DFT results

WC run on PbSrCrBiSe₆ [F-43m] finished: DOS near E_F (about ±0.2 eV) = 0.771 states/eV per atom, degree of spin polarisation around E_F = 38.54 %, largest local spin magnetic moment μ_spin = 2.603 Bohr magnetons
SCAN run on LiAg [P3m1], +1% uniaxial strain along [11-20] finished: DOS near E_F (about ±0.2 eV) = 0.324 states/eV per atom, mean carrier speed at the Fermi energy = 10.07 10⁵ m/s
PBEsol run on PtNiCu₂Al₄ [Pmmm], -1% biaxial strain in the (001) plane finished: DOS near E_F (about ±0.2 eV) = 0.251 states/eV per atom, E_strained − E_unstrained = 1.008 meV/atom, avg. in-plane stress (+ = tension) = -1.082 GPa
PBE run on Cd₂SSe [R-3m], +0.8% biaxial strain in the (0001) plane (remark: doubtful: the average over energy may be far from the value at the Fermi level itself, and can even change the other way) finished: DOS near E_F (about ±0.2 eV) = 0.112 states/eV per atom
PBEsol run on CdSnSSe [Pmm2] finished: DOS near E_F (about ±0.2 eV) = 0.169 states/eV per atom
PBE run on Hg2BiCl [R3m] finished: DOS near E_F (about ±0.2 eV) = 0.202 states/eV per atom, mean carrier speed at the Fermi energy = 3.406 10⁵ m/s
PBE run on Pb₄C₃Ge [P-43m], +1.5% uniaxial strain along [110] finished: DOS near E_F (about ±0.2 eV) = 0.206 states/eV per atom, E_strained − E_unstrained = 1.294 meV/atom, uniaxial stress σ (positive in tension) = 1.299 GPa
PBE run on monoclinic BaBiO₃ [C2/m], +1.12% shear strain between [100] and [010] finished: DOS near E_F (about ±0.2 eV) = 0.039 states/eV per atom, E_strained − E_unstrained = 0.250 meV/atom, tangential stress = 0.413 GPa
optB88-vdW run on Ag [Fm-3m] finished: DOS near E_F (about ±0.2 eV) = 0.265 states/eV per atom, mean carrier speed at the Fermi energy = 14.38 10⁵ m/s, modulus of rigidity (Hill average) = 27.83 GPa, Young's modulus (Voigt–Reuss–Hill average) = 76.95 GPa, second-order elastic constant C11 = 124.7 GPa, second-order elastic constant C12 = 101.5 GPa; vs experiment: shear modulus = 27 GPa, Young's modulus = 83 GPa (fcc), C11 = 124 GPa (A1, single crystal, 298 K, adiabatic), C12 = 93.67 GPa (single crystal, 293 K, adiabatic)
PBEsol run on YLuAl₄C₄ [P4/m] finished: DOS near E_F (about ±0.2 eV) = 0.287 states/eV per atom
LDA run on NbN [Fm-3m] (remark: doubtful) finished: DOS near E_F (about ±0.2 eV) = 0.420 states/eV per atom
PBE run on V₂O₅ [I4/mmm], at 5 GPa finished: DOS near E_F (about ±0.2 eV) = 0.296 states/eV per atom